Computed values

Compound; Symmetry; System; Method; Remark; Formation energy [eV/atom]
D022 niobium trialuminide; I4/mmm; -; DFT-PBE; doubtful: it includes the strain energy of another functional's geometry; -0.42
hexagonal NbSe₂ (niobium diselenide); P6₃/mmc; 2D form, 1-layer slab; DFT (LDA); doubtful: it includes the strain energy of another functional's geometry; -0.82
SrCa3O4; R-3m; -; SevenNet-l3i5 (machine-learned potential); -; -2.88
rhombohedral Pb1 S1 Sn1 Te1; R3m; -; PET-MAD-S 1.6 (machine-learned potential); -; -0.45
monoclinic Hf2 S8 Sn1 Ti1; Pm; -; DFT (LDA); doubtful: it includes the strain energy of another functional's geometry; -1.30
orthorhombic Ba1 O6 Pb1 Zr2; Pmm2; -; DFT-PBEsol; doubtful: it includes the strain energy of another functional's geometry; -2.95
Fe3Co4Ni5; Pmm2; -; DFT (LDA); doubtful: it includes the strain energy of another functional's geometry; -0.03
monoclinic Hg1 P4; P2₁/c; -; r²SCAN+rVV10; -; 0.02
orthorhombic Br3 Cl3 Cs2 Pb1 Sn1; Cmmm; -; DFT-PBE; -; -1.46
BiPTa2O4Se4; Cm; -; MACE-MPA-0 (machine-learned potential); -; -1.34
monoclinic Al1 Ga1 S2 Se1; Cm; -; DFT-PBEsol; -; -0.77
RuRhCo2; P4/mmm; -; DFT-PBE; -; 0.12
monoclinic ordered W₀.₇₅Mo₀.₂₅Ge₀.₇₅Si₁.₂₅; Cm; -; DFT-PBEsol; doubtful: it includes the strain energy of another functional's geometry; -0.30
monoclinic Bi3 Sb1 Se3 Te3; Cm; -; PBE+D3; -; -0.27
Sc2Sb6SeSTe10; -; sheet; DFT-PBE; doubtful: it includes the strain energy of another functional's geometry; -0.36
tetragonal ordered Mg₀.₈Cd₀.₂S; I4̄m2; -; PET-OMAD-S (machine-learned potential); -; -1.26
S2 Se1 Sn1 Te1 Zr1; -; 2D form; PET-OMAD-S (machine-learned potential); -; -0.78
cubic ordered YbSe₀.₂₅S₀.₇₅; Pm3̄m; -; PET-OMat-S (machine-learned potential); -; -1.83
AlB3Sb3As; R3m; -; PET-OMAD-S+D3(BJ) (machine-learned potential); -; 0.37
orthorhombic Cd1 Li2 O4 Si1; C222₁; -; PBE+D3; -; -2.22
cubic Fe1 Mn1 Rh2; Fm3̄m; -; PET-OMat-S (machine-learned potential); -; -0.10
monoclinic ordered Cd₀.₅Zn₀.₅Cl₂; C2/m; 2D form, 1-layer slab; PET-OMat-S (machine-learned potential); doubtful: it includes the strain energy of another functional's geometry; -1.26
monoclinic ordered AlAs₀.₂₅P₀.₅Sb₀.₂₅; Cm; -; PET-OMat-S (machine-learned potential); -; -0.43
monoclinic Al3 As5 B2 Ga1 P1; Cm; -; PBE+D3(BJ)+SOC; doubtful: it includes the strain energy of another functional's geometry; -0.15
rhombohedral Mo1 Se1 Te1; R3m; 2D form, 1-layer slab; DFT (LDA); doubtful: it includes the strain energy of another functional's geometry; -0.44
rhombohedral N8 Si3 Zr3; R3; -; DFT-PBE; doubtful: it includes the strain energy of another functional's geometry; -1.05
tetragonal Cl2 I4 K2 Re1; I4/mmm; -; DFT-PBE; -; -0.95
orthorhombic N4 V1 Zr3; Cmmm; -; DFT-PBEsol; -; -1.67
orthorhombic Cd2 S1 Te2 Zn1; Imm2; -; MACE-MPA-0 (machine-learned potential); -; -0.51
trigonal Al1 Ga1 In1 P3; P3m1; -; DFT-PBEsol; -; -0.37
monoclinic Fe6 Mn1; C2/m; -; SevenNet-0 (machine-learned potential); -; 0.00
trigonal In3 P2 Sb1; P3m1; -; DFT-PBE; -; -0.14